DFT results

Within r2SCAN, In2SnSTe2 in P3m1 is found to have a V/N of 29 Å³ per atom.